Lu2GaAlO6 (C2/m) was studied in HSE06@PBE, where its calculated band gap equals 5.76 eV.